According to r2SCAN+rVV10, a freestanding (100)-oriented antipolar Pbca Hf0.5Zr0.5O2 thin film with a thickness of 6 cation layers (indexed on a 10.0 × 5.2 × 5.1 Å cell, Hf and Zr in alternate planes, with 2 NH3 taken up on each face per 27 Å² cell) (remark: not checked against measurements; sensitive to the arrangement of H; the k-mesh can miss a band edge) has an ionisation energy I (mean of top and bottom faces) of 4.63 eV.